Calculated properties

Formula, Symmetry, Method, Poisson's ratio (Hill)
Sc3SiC, Pm-3m, DFT (PBEsol), 0.183